Computed values

transition-state theory on r²SCAN+rVV10 predicts that the reaction OH* + HCOOH → O2CH* + H2O on amorphous HfO2 surface bearing 6.7 OH groups per nm² (1.19 nm² supercell, gas pressure 10 Pa) (remark: not checked against measurements; an upper limit; one patch of a glass that a learned potential made) has an Arrhenius activation energy for product desorption into the gas phase at 250 °C of 1.07 eV, a log10 A (s⁻¹) for desorption of the gaseous product at 250 °C of 17.0 and a log10 of the desorption rate constant of the gaseous product in s⁻¹ at 250 °C of 6.7.

transition-state theory on rev-vdW-DF2//r²SCAN+rVV10 gives the reaction Mo(MeCp)(CO)2(NO) → Mo(MeCp)(CO)(NO)* + CO (Mo(MeCp)(CO)2(NO) = dicarbonyl(methylcyclopentadienyl)(nitrosyl)molybdenum) at a full inhibitor layer of (dimethylamino)trimethylsilane (bound by SiMe3(NMe2) + H* → SiC3H9* + C2H7N; 2.7 per nm²), less one molecule per cell, on amorphous Al2O3 surface bearing 7.2 OH groups per nm² (1.11 nm² supercell, gas pressure 10 Pa) (remark: not checked against measurements; one patch of a glass that a learned potential made; the slab has a lower form; with estimated vibrations) an Arrhenius activation energy for product desorption into the gas phase at 250 °C of 0.25 eV and a log10 of the desorption rate constant of the gaseous product in s⁻¹ at 250 °C of 11.4.

transition-state theory on ωB97M-V//r²SCAN+rVV10 gives the reaction Ru(chd)(CO)3 → Ru(chd)(CO)2* + CO (Ru(chd)(CO)3 = tricarbonyl(1,3-cyclohexadiene)ruthenium) at a full inhibitor layer of acetic acid (bound by AcOH + OH* → C2H3O2* + H2O; 0.7 per nm²) on methylated a-SiO2 slab modeling SiOCH, bearing 2.8 Si-CH3 groups and 1.4 OH groups per nm² (1.45 nm² supercell, gas pressure 10 Pa) (remark: not checked against measurements; one patch of a glass that a learned potential made; the slab may have a lower form; with estimated vibrations) an Arrhenius activation energy for product desorption into the gas phase at 250 °C of 0.21 eV and a log10 of the desorption rate constant of the gaseous product in s⁻¹ at 250 °C of 12.6.

transition-state theory on rev-vdW-DF2//r²SCAN+rVV10 predicts that the reaction O-H* + HfCl4 → O-HfCl3* + HCl at a full inhibitor layer of butanethiol (bound by BuSH + OH* → C4H9S* + H2O; 2.7 per nm²) on amorphous TiO2 surface bearing 4.1 OH groups per nm² (1.46 nm² supercell, gas pressure 10 Pa) (remark: not checked against measurements; one patch of a glass that a learned potential made; with estimated vibrations) has an Arrhenius activation energy for product desorption into the gas phase at 250 °C of 0.46 eV and a log10 of the desorption rate constant of the gaseous product in s⁻¹ at 250 °C of 11.4.

transition-state theory on ωB97M-V//r²SCAN+rVV10 gives the reaction N-H* + HfCl4 → N-HfCl3* + HCl on amorphous Si3N4 film surface with NH2 and NH site densities of 4.3 and 4.3 nm⁻², respectively (1.16 nm² supercell, gas pressure 10 Pa) (remark: not checked against measurements; its edge-sharing tetrahedra may be unusually reactive; one patch of a glass that a learned potential made; the slab has a lower form) an Arrhenius activation energy for product desorption into the gas phase at 250 °C of 0.32 eV and a log10 of the desorption rate constant of the gaseous product in s⁻¹ at 250 °C of 12.7.

transition-state theory on HSE06-D3(BJ)//r²SCAN+rVV10 predicts that the reaction O-H* + Ru(EtCp)2 → O-Ru(EtCp)* + EtCpH (Ru(EtCp)2 = bis(ethylcyclopentadienyl)ruthenium) at a full inhibitor layer of bis(dimethylamino)dimethylsilane (bound by SiMe2(NMe2)2 + H* → SiC4H12N* + C2H7N; 3.1 per nm²), less one molecule per cell, on amorphous Ta2O5 with 4.7 OH per nm² (1.27 nm² cell, gas at 10 Pa) (remark: not checked against measurements; one patch of a glass that a learned potential made; the slab has a lower form; with estimated vibrations) has an Arrhenius activation energy for product desorption into the gas phase at 250 °C of 0.98 eV and a log10 of the desorption rate constant of the gaseous product in s⁻¹ at 250 °C of 10.2.

transition-state theory on HSE06-D3(BJ)//r²SCAN+rVV10 gives the reaction OH* + AcOH → OAc* + H2O (AcOH = acetic acid) on native oxide of molybdenum, modeled as amorphous MoO3 with 4.1 OH per nm² (1.46 nm² supercell, gas pressure 10 Pa) (remark: not checked against measurements; one patch of a glass that a learned potential made) an Arrhenius activation energy for product desorption into the gas phase at 250 °C of 0.40 eV and a log10 of the desorption rate constant of the gaseous product in s⁻¹ at 250 °C of 12.7.

transition-state theory on rev-vdW-DF2//r²SCAN+rVV10 gives the reaction OH* + aniline → NHPh* + H2O on amorphous InGaZnO4 surface bearing 6.9 OH groups per nm² (1.16 nm² supercell, gas pressure 10 Pa) (remark: not checked against measurements; one patch of a glass that a learned potential made; other bonds change too; the slab has a lower form) an Arrhenius activation energy for product desorption into the gas phase at 250 °C of 0.82 eV and a log10 of the desorption rate constant of the gaseous product in s⁻¹ at 250 °C of 9.3.